formula, case, functional, remark, result
uncovered Mo(110) surface, "reaction TiCl2* → TiCl* + Cl* (further dissociation; following TiCl4 → TiCl3* + Cl* and then TiCl3* → TiCl2* + Cl*; the grafted Ti is bonded to four Mo of the surface), slab model with a 1.12 nm² lateral cell", r²SCAN+rVV10, not checked against measurements; the initial surface has a lower form, "reaction energy 0.12 eV; best-site reaction energy to the product, among the sites sampled 0.02 eV"
pristine TiN(100), "reaction CF3C2H4SH → C3H4F3S* + H* (by C-H scission, with the H going to the surface's N), 1.16 nm² of surface per supercell", optB88-vdW//r²SCAN+rVV10, not checked against measurements, "annealed-surface reaction energy, separated reactants to adsorbed products -0.29 eV"
bond cleavage in TaNF3* yielding TaNF2* + F* on ε-TaN(10-11) terminated by N atoms, -, optB88-vdW//rev-vdW-DF2, this method puts whole depositions too far uphill, ΔE_rxn (species adsorbed separately) -0.55 eV
bare GaN(10-10), "etch step *GaCl + HCl(g) → *GaCl-Cl + H (on 1 N) (HCl splitting its H-Cl bond; once the site has reacted with 1 HCl), 0.99 nm² cell", r²SCAN+rVV10, not checked against measurements; other bonds change too, reaction energy from separated reactants to product -2.63 eV
surface reaction Me-amd(ads) + CH3CH2OH(ads) → HMe-amd(ads) + CH3CH2O(ads) on Ir(111), "HMe-amd: N,N'-dimethylacetamidine, Me-amd: N,N'-dimethylacetamidinate", r²SCAN+rVV10//rev-vdW-DF2, not checked against measurements, ΔE_rxn (species adsorbed separately) 0.19 eV
fluorosilicate glass (SiOF) with 7% F (modelled as Si36F8O68), "reaction Si-O + NH3 → Si-NH2 + H-O of one molecule with one Si-O bond, lowest found in a search over such bonds", PBE0-D3(BJ) on r²SCAN+rVV10 geometries, the same calculation in r2SCAN+rVV10 missed its lab check on reaction energies; the glass is a bond-switching model, energy of the product minus that of the free molecule plus the empty glass -0.05 eV
a-InGaZnO4 with a surface OH coverage of 6.9 per nm², "reaction MoO2Cl2 → MoO2Cl* + Cl* at a full inhibitor layer of butanethiol (bound by BuSH + OH* → C4H9S* + H2O; 5.2 per nm²), 1.16 nm² of surface per supercell", rev-vdW-DF2//r²SCAN+rVV10, not checked against measurements; one patch of a glass that a learned potential made; the slab has a lower form, "reaction energy before product desorption, relative to the separated reactants 0.28 eV"
surface reaction CH3NCCH2(ads) + O(ads) → CH3NCCH(ads) + OH(ads) on Ru(10-11), -, rev-vdW-DF2, not checked against measurements, ΔE_rxn (species adsorbed separately) 0.30 eV
"AlN(0001), with NH2 on three in four of the top Al atoms and NH3 on the rest", "reaction N-H* + MoO2Cl2 → N-MoO2Cl* + HCl, 1.00 nm² cell", ωB97M-V//r²SCAN+rVV10, not checked against measurements; other bonds change too; the polar slab has an unscreened field, reaction energy from the separated reactants to the separated products -0.23 eV
Cu2O(100) with 5.6 bridging OH per nm² (a model of copper's native oxide), "reaction [C2H3O2]* + Ru(tmm)(CO)3 → [C2H3O2]Ru(tmm)(CO)2* + CO (Ru(tmm)(CO)3 = tricarbonyl(trimethylenemethane)ruthenium) at a full inhibitor layer of acetic acid (bound by AcOH + OH* → C2H3O2* + H2O; 5.6 per nm²), less one molecule per cell,, 1.43 nm² cell", r²SCAN+rVV10, not checked against measurements, "reaction energy before product desorption, relative to the separated reactants 0.88 eV; reaction energy from the separated reactants to the separated products 0.97 eV"
C2H2* dissociation to CHC* + H* over the Ru/Si-terminated CsCl-type RuSi(110) slab, -, RPBE//rev-vdW-DF2, not checked against measurements, ΔE_rxn (species adsorbed separately) 0.46 eV
W(110) with a terrace I coverage of 0.9 nm⁻², "etch step *WI2 + *I → WI3(g) (the W is an adatom, and takes I from the terrace), periodic surface cell, 1.13 nm² in area", RPBE//r²SCAN+rVV10, not checked against measurements; other bonds change too, "ΔE to the adsorbed final state, prior to desorption 0.04 eV"
decomposition of adsorbed CH3C(N)NCO to adsorbed CH3CN and adsorbed NCO on the Cu(111) surface, -, RPBE//rev-vdW-DF2, not checked against measurements, ΔE_rxn (species adsorbed separately) -0.23 eV
SiBr2N(CH3)2* → SiBrN(CH3)2* + Br* on Si-terminated TiSi(210) (b < c < a), -, optB88-vdW//rev-vdW-DF2, not checked against measurements, ΔE_rxn (species adsorbed separately) -0.28 eV
CH2CHCC(ads) → CHCHCC(ads) + H(ads) on Si-terminated PtSi(011) (axes b < a < c), -, r²SCAN+rVV10//rev-vdW-DF2, not checked against measurements; the surface itself rearranges, ΔE_rxn (species adsorbed separately) -0.39 eV
β-Si3N4(0001) with 6.0 OH and 6.0 NH per nm², "reaction O-H* + Ru(EtCp)(NC4H4) → O-Ru(EtCp)* + pyrrole (Ru(EtCp)(NC4H4) = (ethylcyclopentadienyl)(pyrrolyl)ruthenium), 1.50 nm² cell", HSE06-D3(BJ)//r²SCAN+rVV10, not checked against measurements; the slab has a lower form, "reaction energy before product desorption, relative to the separated reactants -0.19 eV; reaction energy from the separated reactants to the separated products 0.88 eV; ΔE_des (gaseous product) 1.08 eV"
"H atom transfer from adsorbed SiH2N(CH3)2 to the Si-terminated C54-TiSi2(111) surface, leaving SiHN(CH3)2*", -, RPBE//rev-vdW-DF2, not checked against measurements, ΔE_rxn (species adsorbed separately) -0.01 eV
a-Al2O3 with a surface OH coverage of 7.2 per nm², "reaction [C6H4N3]* + Mo(CO)6 → [C6H4N3]Mo(CO)5* + CO at a full inhibitor layer of benzotriazole (bound by benzotriazole + OH* → C6H4N3* + H2O; 3.6 per nm²), less one molecule per cell,, 1.11 nm² of surface per supercell", HSE06-D3(BJ)//r²SCAN+rVV10, not checked against measurements; one patch of a glass that a learned potential made; the slab has a lower form, "reaction energy before product desorption, relative to the separated reactants -0.20 eV; reaction energy from the separated reactants to the separated products 0.00 eV"
"surface reaction HN(CH3)2_ads → N(CH3)2_ads + H_ads on NiSi(111), Ni/Si termination", -, rev-vdW-DF2, not checked against measurements, ΔE_rxn (species adsorbed separately) -0.30 eV
reaction Ta((CH3)3CN)(N(CH3)2)3* → Ta(N(CH3)2)3* + (CH3)3CN* on Al-terminated Al3Ta(110), -, rev-vdW-DF2, this method puts whole depositions too far uphill, ΔE_rxn (species adsorbed separately) -0.16 eV
reaction Mo((CH3)3CN)2(N(CH3)2)* → Mo((CH3)3CN)2* + N(CH3)2* on Si-terminated tetragonal MoSi2(112), -, RPBE//rev-vdW-DF2, this method puts whole depositions too far uphill, ΔE_rxn (species adsorbed separately) -0.71 eV
the reaction MoO2I2* → MoO2I* + I* on Si-terminated Mo3Si(110), -, optB88-vdW//rev-vdW-DF2, this method puts whole depositions too far uphill, ΔE_rxn (species adsorbed separately) 0.09 eV
H-passivated Si(100)-2×1 with each dimer atom bonded to one H, "reaction Si-H* + TiI4 → Si-TiI3* + HI, 1.18 nm² of surface per supercell", r²SCAN+rVV10, not checked against measurements, "reaction energy before product desorption, relative to the separated reactants 0.82 eV; reaction energy from the separated reactants to the separated products 1.08 eV; ΔE_des (gaseous product) 0.26 eV"
reaction Ni(tmeda)Cl* → NiCl* + tmeda* on Al/Ni-terminated NiAl(110), tmeda: tetramethylethylenediamine, rev-vdW-DF2, this method puts whole depositions too far uphill, ΔE_rxn (species adsorbed separately) 0.26 eV
amorphous HfO2 with 6.7 OH per nm², "reaction O-H* + Hf(MeCp)2Me(OMe) → O-Hf(MeCp)2Me* + MeOH (Hf(MeCp)2Me(OMe) = methoxo(methyl)bis(methylcyclopentadienyl)hafnium) at a full inhibitor layer of butanethiol (bound by BuSH + OH* → C4H9S* + H2O; 3.3 per nm²), 1.19 nm² cell", r²SCAN+rVV10, "not checked against measurements; a surface atom is drawn up, over an unknown barrier; one patch of a glass that a learned potential made", "reaction energy before product desorption, relative to the separated reactants 0.62 eV"
the reaction NH3* + O* → NH2* + OH* on Si-terminated IrSi(011) (axes b < a < c), -, RPBE//rev-vdW-DF2, not checked against measurements, ΔE_rxn (species adsorbed separately) -1.19 eV
the reaction SiI3OH* → SiI3* + OH* on Si-terminated tetragonal WSi2(112), -, optB88-vdW//rev-vdW-DF2, not checked against measurements, ΔE_rxn (species adsorbed separately) -1.40 eV
"disordered RuO2 layer on Ru(0001), with 3.8 OH per nm² (a model of ruthenium's native oxide)", "reaction O-H* + MoOCl4 → O-MoOCl3* + HCl, 1.57 nm² cell", RPBE//r²SCAN+rVV10, not checked against measurements; its electronic state is in doubt; one patch of a glass that a learned potential made; other bonds change too, "reaction energy before product desorption, relative to the separated reactants 0.68 eV; reaction energy from the separated reactants to the separated products 0.64 eV; ΔE_des (gaseous product) -0.05 eV"
bare Co(0001) slab, "reaction Ru(dmbd)(CO)3 → Ru(CO)3* + dmbd* (Ru(dmbd)(CO)3 = tricarbonyl(2,3-dimethylbutadiene)ruthenium), 0.84 nm² of surface per supercell", r²SCAN+rVV10, not checked against measurements, "reaction energy before product desorption, relative to the separated reactants -3.05 eV"
the reaction NiCp(NO)* + O* → Ni(cyclo[CCHCHCHCH])(NO)* + OH* on Ni(111), -, r²SCAN+rVV10//rev-vdW-DF2, this method puts whole depositions too far uphill; a ligand is bound by another atom than usual, ΔE_rxn (species adsorbed separately) -0.43 eV
the reaction TaF5* + SiI3* → TaF4* + SiFI3* on Si-terminated TaSi2(10-12), -, RPBE//rev-vdW-DF2, this method puts whole depositions too far uphill, ΔE_rxn (species adsorbed separately) 0.31 eV
the reaction SiH4* → SiH3* + H* on Si-terminated Mo5Si3(110), -, RPBE//rev-vdW-DF2, not checked against measurements, ΔE_rxn (species adsorbed separately) -0.71 eV